{"compound": "Zn3SeTe2", "space_group": "P6_3mc, #186", "method": "SOGGA", "second-order elastic constant C13 [GPa]": 31.63, "second-order elastic constant C33 [GPa]": 107.1, "second-order elastic constant C44 [GPa]": 19.84, "isotropic Poisson ratio (VRH)": 0.309, "longitudinal sound speed in the polycrystalline material [km/s]": 3.905, "S-wave velocity of the polycrystalline material [km/s]": 2.055}
{"compound": "IrRu", "space_group": "I4_1/amd, #141", "method": "rev-vdW-DF2", "average volume per atom [Å^3/atom]": 14.0}
{"compound": "rhombohedral Ca3SiO5", "system": "[0001] axis strained by +1%, remaining dimensions unchanged", "measured": "unstrained Ca3SiO5 (hatrurite, R3m): size of the birefringence 0.006 (at 589 nm, approximate value, natural mineral); unstrained Ca3SiO5 (hexagonal, R3m): refractive index 1.716 (at 589 nm, along c)", "method": "r²SCAN", "frequency of the lowest Γ-point optical mode (negative values denote imaginary frequencies) [cm⁻¹]": 72.36, "one-third of the trace of the high-frequency dielectric tensor": 3.030, "mean long-wavelength refractive index": 1.741, "double refraction (ne − no)": 0.003}
{"compound": "Cu2ZnGeTe4", "space_group": "I-4, #82", "method": "r²SCAN", "formation enthalpy [eV per atom]": -0.23}
{"compound": "Cd4HgTe5", "space_group": "R3m, #160", "method": "MS-B86bl", "conduction-band effective mass [m_e]": 0.03}
{"compound": "NbNiIrPt", "space_group": "Pmmm, #47", "method": "PET-OMat-S (machine-learned potential)", "formation enthalpy [eV per atom]": -0.47}
{"compound": "KPH2", "space_group": "Imm2, #44", "method": "PET-MAD-S 1.6 (machine-learned potential)", "remark": "without LO-TO splitting", "highest Γ-point phonon frequency [cm⁻¹]": 2330}
{"compound": "Bi2O2Se", "space_group": "I4/mmm, #139", "system": "under an applied pressure of 5 GPa", "method": "HSE", "calculated band-gap energy [eV]": 1.29}
{"compound": "MnIr2", "space_group": "Cmmm, #65", "system": "uniaxial [010] strain of +2.4%", "method": "r²SCAN", "remark": "doubtful: two programs disagree under PBEsol", "uniaxial tensile stress (negative in compression) [GPa]": 6.942}
{"compound": "ZrTiSi", "space_group": "P4/nmm", "method": "GGA-PBEsol", "ρ0λ within the basal plane [10⁻¹⁶ Ω m²]": 9.978, "ρλ figure of merit for c-axis transport [10⁻¹⁶ Ω m²]": 20.14, "isotropic Poisson ratio (VRH)": 0.295}
{"compound": "Sr4Au4Bi3Sb", "space_group": "P-43m, #215", "method": "r²SCAN", "density [g/cc]": 8.739, "mean nearest-neighbour (NN) spacing [Å]": 3.061, "a-axis length [Å]": 7.104, "average bond length from Bi to its 4 closest atoms [Å]": 3.092, "average bond length from Sb to its 4 closest atoms [Å]": 3.030}
{"compound": "Hg2Zn3S4Se", "space_group": "R3m", "method": "PET-OMat-S (machine-learned potential)", "formation enthalpy [eV per atom]": -0.49}
{"compound": "Pt5AgSi", "space_group": "P4/mmm, #123", "method": "HISS", "calculated band-gap energy [eV]": 0.00}
{"compound": "D022 VNi3", "system": "ε_biax = +1.5% in the (001) plane, all other strains zero", "method": "GGA-PBEsol", "average DOS within approximately ±0.2 eV of the Fermi level [states/eV per atom]": 0.678, "Fermi-surface average of vF [10⁵ m/s]": 2.657, "strain-induced change in total energy [meV atom⁻¹]": 7.873, "mean in-plane normal stress in the tension-positive convention [GPa]": 7.511}
{"compound": "RbCs2As", "space_group": "Fm-3m, #225", "method": "vdW-DF3-opt1", "compression modulus [GPa]": 14}
{"compound": "Hf4ZnGaC2", "space_group": "P-6m2, #187", "method": "SevenNet-0 (machine-learned potential)", "arithmetic mean of the Voigt and Reuss shear moduli [GPa]": 48.76, "polycrystalline Young's modulus (Hill) [GPa]": 128.7, "second-order elastic constant C11 [GPa]": 199.8, "second-order elastic constant C12 [GPa]": 77.89, "second-order elastic constant C13 [GPa]": 92.13, "second-order elastic constant C33 [GPa]": 152.3}
{"compound": "TaMoRh6", "space_group": "P-6m2, #187", "method": "SCAN", "average DOS within approximately ±0.2 eV of the Fermi level [states/eV per atom]": 0.653}
{"compound": "Cs2RbInF6", "space_group": "R-3, #148", "method": "DFT-LDA", "remark": "doubtful: it includes the strain energy of another functional's geometry", "formation enthalpy [eV per atom]": -2.94}
{"compound": "Li2UO4", "space_group": "I4/mmm, #139", "method": "r²SCAN", "frequency of the lowest Γ-point optical mode (negative values denote imaginary frequencies) [cm⁻¹]": -230.1, "one-third of the trace of the high-frequency dielectric tensor": 3.829, "mean long-wavelength refractive index": 1.957, "double refraction (ne − no)": -0.257}
{"compound": "ZrTi2O6", "space_group": "Cm, #8", "system": "under an applied pressure of 10 GPa", "method": "GGA-PBEsol", "remark": "without LO-TO splitting", "highest Γ-point phonon frequency [cm⁻¹]": 831}
{"compound": "BeCd2S2Se", "space_group": "Imm2, #44", "method": "PBEsol+D3(BJ)", "formation enthalpy [eV per atom]": -0.66}
{"compound": "NaAuGeSe2", "space_group": "P2/c, #13", "method": "HSE", "calculated Eg (direct) [eV]": 2.131}
{"compound": "Hf2PdPt3", "space_group": "P4mm", "method": "GGA-PBEsol", "second-order elastic constant C33 [GPa]": 318.3, "second-order elastic constant C44 [GPa]": 73.73, "Drude plasma energy ħω_p averaged over directions [eV]": 4.501, "in-plane Drude plasma frequency [eV]": 4.942, "bare c-axis plasma frequency ωp,c [eV]": 3.455, "product of resistivity and electron mean free path, averaged over directions [10⁻¹⁶ Ω m²]": 12.50}
{"compound": "RbIF2", "space_group": "P6_3/mmc, #194", "system": "keeping the CsIF2 lattice", "method": "PET-MAD-S 1.6 (machine-learned potential)", "remark": "without LO-TO splitting", "highest Γ-point phonon frequency [cm⁻¹]": 474}
{"compound": "Hf2V3Co", "space_group": "R-3m, #166", "system": "uniaxial [11-20] strain of +2%", "method": "SevenNet-0 (machine-learned potential)", "remark": "without LO-TO splitting", "highest Γ-point phonon frequency [cm⁻¹]": 245}
{"compound": "Hg7Se6Te", "space_group": "R3m, #160", "system": "under an applied pressure of 2 GPa", "method": "r²SCAN+SOC", "calculated band-gap energy [eV]": 0.00}
{"compound": "Y2SeS", "space_group": "R3m", "method": "r²SCAN", "calculated band-gap energy [eV]": 0.00}
{"compound": "fluorite-type CoSi2", "space_group": "Fm-3m", "system": "+2% biaxial strain in the (110) plane", "method": "CHGNet 0.3.0 (machine-learned potential)", "strain-induced change in total energy [meV atom⁻¹]": 4.388, "mean in-plane normal stress in the tension-positive convention [GPa]": 2.925}
{"compound": "AlBN2", "space_group": "R3m, #160", "system": "uniaxial [0001] strain of +1.6%", "method": "M11", "calculated band-gap energy [eV]": 9.59}
{"compound": "Sc6Sn2O", "space_group": "P-3m1, #164", "method": "r²SCAN", "average volume per atom [Å^3/atom]": 19.8}
{"compound": "Mg2AuCu3", "space_group": "R-3m, #166", "method": "GGA-PBEsol", "average volume per atom [Å^3/atom]": 15.0}
{"compound": "Ca2InSbO6", "space_group": "C2/m, #12", "system": "+0.8% (100) biaxial strain", "method": "MACE-MPA-0 (machine-learned potential)", "strain-induced change in total energy [meV atom⁻¹]": 1.393, "mean in-plane normal stress in the tension-positive convention [GPa]": 2.105}